Simulation summary

Within PBEsol+D3(BJ), antifluorite Mg$_2$C (ε$_{biax}$ = -0.75% in the (001) plane) is found to have a volume of 12.6 Å³/atom. KHg$_2$F$_5$ (Immm, orthorhombic) was studied in vdW-DF-cx, where its volume equals 15.5 Å³/atom.